Computed values

Task: estimate the r²SCAN result for HfZr2Al4C6 [R-3m].
Answer: bulk modulus B0 201 GPa

Q: What does r²SCAN give for CaLaZn2 [Fm-3m]?
A: The density of states at the Fermi energy is 0.75 per eV per atom.

Task: estimate the HSE06 result for ordered K0.5Li0.5ZnBr3 [C2/c].
Answer: theoretical E_gap 4.67 eV

Q: What does r²SCAN give for RbHgBeF6 [C2]?
A: The energy above hull (E_hull) is 49 meV per atom, the crystal binding energy relative to isolated atoms is 3.55 eV atom⁻¹, the volumetric mass density is 4.66 g/cm^3 and the DFT+SOC formation energy is -2.409 eV atom⁻¹.

Task: estimate the r2SCAN+U result for MgMoF5 [C2/c].
Answer: theoretical direct-gap volume deformation potential aV -1.93 eV, d ln M/d ln V 0.06 and hydrostatic bulk modulus 73.8 GPa

Task: estimate the r²SCAN result for Sc6Ni5Ir [Cmmm].
Answer: density of states at the Fermi energy 0.63 per eV per atom

Task: estimate the r2SCAN+U+rVV10 result for Rb2CuMnCl5 [Cmc21].
Answer: Rb 4p orbital occupancy per atom 6.0, band center ε_4p − E_VBM of occupied Rb states -10.96 eV, Cu 3d orbital occupancy per atom 9.9, band center ε_3d − E_VBM of occupied Cu states -0.78 eV, Mn 3d orbital occupancy per atom 5.2 and band center ε_3d − E_VBM of occupied Mn states -4.72 eV

Task: estimate the r²SCAN result for Mg3Pd4Al7 [C2/m].
Answer: ε2 at 0.5 eV excluding the intraband (Drude) term 117, ε2 at 0.75 eV excluding the intraband (Drude) term 76, ε2 at 1 eV excluding the intraband (Drude) term 48, ε2 at 1.25 eV excluding the intraband (Drude) term 38, ε2 at 1.5 eV excluding the intraband (Drude) term 31 and ε2 at 2 eV excluding the intraband (Drude) term 21